Computed values

Nd2Fe15Co2 (R-3m) by r2SCAN meta-GGA => enthalpy of formation 0.05 eV per atom
M'-YTaO4 (P2/c, no. 13), point defect Ti_Ta by the study of a defect (r2SCAN, along one configuration coordinate) => FWHM of the defect emission band at room temperature 0.66 eV, total Huang-Rhys (HR) factor of the defect centre 19.9